{"formula": "Pr2RhPt3", "sg": "R-3m", "xc": "r²SCAN", "partial density of platinum d states at the Fermi energy [per eV per Pt atom]": 0.47}